When BaSrHfZrO6 (space group No. 216) is calculated with MACE-MPA-0 (machine-learned potential), the cell volume per atom is 14.8 Å³/atom.
When MoTiV2O8 (space group No. 8) is calculated with PBEsol, the cell volume per atom is 11.7 Å³/atom.